Computed values

| formula | space group | system | method | DOS within ~0.2 eV of EF [states/eV per atom] |
|---|---|---|---|---|
| Ti₃Ni₃GeSi₂ | #189 | on the lattice of Ti3Pd3GeSi2 | optB86b-vdW | 0.668 |